| compound | symmetry | case | functional | heat of solution at saturation [eV] | change of volume [Å³ per solute atom] |
|---|---|---|---|---|---|
| hexagonal Ti5Ge3 | P63/mcm | dilute B replacing Ge | r2SCAN | 1.04 | -9.0 |